{"formula": "V_O near the a-HfO2/a-In3GaZn2O8 interface", "case": "a-In3GaZn2O8 side, 0.7 Å from interface 2, local coordination 1 Hf + 3 In", "xc": "hybrid DFT (HSE06)", "remark": "one site in one model; shallow levels aren't counted; a lower structure may be missing", "stable charge across the gap of amorphous In3GaZn2O8 [e]": 2}
{"formula": "defect complex of an oxygen vacancy and an added fluorine atom near the a-Al2O3/a-In3GaZn2O8 heterointerface", "case": "0.4 Å into the a-Al2O3 from interface 1", "xc": "HISS", "remark": "one site in one model; shallow levels aren't counted", "stable charge across the gap of amorphous In3GaZn2O8 [e]": 1}